We ran r2SCAN meta-GGA on MgVNi₂ (space group P4/mmm, tetragonal) and found that its atomic volume is 13 Å³ per atom.
When NiIr (space group C2/m, monoclinic) is calculated with r2SCAN meta-GGA, the Ni 3d electron count per atom (filled states) is 8.8, the occupied Ni 3d band centre relative to EF is -1.99 eV, the Ir 5d electron count per atom (filled states) is 7.9 and the occupied Ir 5d band centre relative to EF is -4.00 eV.
We ran r2SCAN meta-GGA on Ba₆NiAg₃ (space group P2₁/c, monoclinic) and found that its bulk resistivity times mean free path along the axis where the product is largest is 58.8 ×10⁻¹⁶ Ω m².
When PbCrPuO₆ (space group P3̄1c, trigonal) is calculated with r2SCAN+U, the Vzz(O) is -4.80 ×10²¹ V/m², the O-site field-gradient asymmetry parameter is 0.61, the size of the O NMR quadrupolar coupling CQ is 2.97 MHz and the maximum oxygen nuclear quadrupole resonance (NQR) frequency is 0.838 MHz.
When Y₄AuTe₂S (space group P2/m, monoclinic) is calculated with r2SCAN+rVV10, the density of states at the Fermi level is 0.55 per eV per atom.
When SrAl₂C₂ (space group P3̄m1, trigonal) is calculated with HSE06 hybrid DFT, the calculated minimum vertical gap between the valence and conduction bands is 2.14 eV and the calculated electronic band gap Eg with SOC included is 1.11 eV.
We ran r2SCAN+U+rVV10 on Tl3PbMn2Cl9 (space group P-3m1) and found that its formation energy per atom is -1.4 eV atom⁻¹.
We ran r2SCAN meta-GGA on Mg₄PdCu (space group I422, tetragonal) and found that its avg. Bader vol. (Mg) is 9.2 Å3, its avg. Bader vol. (Pd) is 40.8 Å3 and its avg. Bader vol. (Cu) is 32.3 Å3.
When Ba₄Ga₃Sn (space group Pmm2, orthorhombic) is calculated with r2SCAN meta-GGA, the Sn 5s electron count per atom (filled states) is 1.5, the occupied Sn 5s band centre relative to EF is -6.87 eV, the Sn 5p electron count per atom (filled states) is 3.7 and the occupied Sn 5p band centre relative to EF is -1.57 eV.
We ran r2SCAN+rVV10 on Tl2Sc2PaS6 (space group C2/m) and found that its electron effective mass is 2.30 m_0.
We ran r2SCAN meta-GGA on Ca₆InSi₂ (space group Immm, orthorhombic) and found that its 3d-projected local density of states at the Fermi level per eV per calcium atom is 0.39, its 5s-projected local density of states at the Fermi level per eV per indium atom is 0.014, its 5p-projected local density of states at the Fermi level per eV per indium atom is 0.82 and its 3p-projected local density of states at the Fermi level per eV per silicon atom is 0.34.
When Cs₂CaPd₃F₁₂ (space group R3̄m, rhombohedral) is calculated with r2SCAN meta-GGA, the Cs 5p electron count per atom (filled states) is 6.0, the occupied Cs 5p band centre relative to EF is -7.45 eV, the Pd 4d electron count per atom (filled states) is 8.0, the occupied Pd 4d band centre relative to EF is -3.09 eV, the F 2p electron count per atom (filled states) is 5.6 and the occupied F 2p band centre relative to EF is -4.49 eV.
When La₂PtCu₂ (space group C2/m, monoclinic) is calculated with r2SCAN meta-GGA, the calculated electronic band gap Eg with SOC included is 0.00 eV.
We ran r2SCAN meta-GGA on SrCu₂Ge (space group P6₃/mmc, hexagonal) and found that its density of states at the Fermi level is 0.33 per eV per atom.
We ran r2SCAN+rVV10 on C₁₃H₁₈N₂O (space group P2₁, monoclinic) and found that its H–N nearest-neighbor distance is 1.02 Å, its C–H nearest-neighbor distance is 1.08 Å, its C–O nearest-neighbor distance is 1.24 Å, its C–N nearest-neighbor distance is 1.34 Å and its nearest-neighbour spacing d(C–C) is 1.39 Å.
When CsCuScS₃ (space group Cmcm, orthorhombic) is calculated with r2SCAN meta-GGA, the 3d-projected local density of states at the Fermi level per eV per copper atom is 0.90, the 3d-projected local density of states at the Fermi level per eV per scandium atom is 0.10 and the 3p-projected local density of states at the Fermi level per eV per sulfur atom is 0.62.
When Nb2V2W3 (space group C2/m) is calculated with r2SCAN meta-GGA, the Vzz(Nb) is -2.95 ×10²¹ V/m², the Nb-site field-gradient asymmetry parameter is 0.71, the size of the Nb NMR quadrupolar coupling CQ is 22.8 MHz, the maximum niobium nuclear quadrupole resonance (NQR) frequency is 3.65 MHz, the Vzz(V) is -0.98 ×10²¹ V/m² and the V-site field-gradient asymmetry parameter is 0.68.
When TlBaTeBr (space group R3̄m, rhombohedral) is calculated with r2SCAN shifted to the HSE06 gap + spin-orbit coupling, the long-wavelength index of refraction is 2.46, the high-frequency relative permittivity is 6.06, the refractive index at a wavelength of 589 nm is 2.88, the static electronic birefringence is 0.068, the birefringence value (Δn) at λ = 589 nm is 0.118 and the direct absorption onset at α = 1 μm⁻¹ is 2.22 eV.
When NaFeTi₃O₈ (space group Cm, monoclinic) is calculated with HSE06 hybrid DFT, the calculated minimum vertical gap between the valence and conduction bands is 3.94 eV.
We ran r2SCAN meta-GGA on La2Mg2Sn3 (space group C2/m) and found that its atomic volume is 30 Å³ per atom.
We ran r2SCAN meta-GGA on AgMg5S6 (space group C2/m) and found that its reflectivity at 450 nm is 12 %, its reflectivity at 550 nm is 11 %, its reflectivity at 633 nm is 14 % and its reflectivity at 650 nm is 15 %.
When LiSrBi (space group Pnma, orthorhombic) is calculated with HSE06 hybrid DFT, the calculated energy gap is 1.1 eV.
When LaCeI₅ (space group P2₁/m, monoclinic) is calculated with r2SCAN+rVV10, the atomic volume is 40 Å³ per atom.
We ran r2SCAN meta-GGA on PdAu₂Ge₄ (space group P2/m, monoclinic) and found that its avg. Bader vol. (Pd) is 19.1 Å3, its avg. Bader vol. (Au) is 23.8 Å3 and its avg. Bader vol. (Ge) is 17.9 Å3.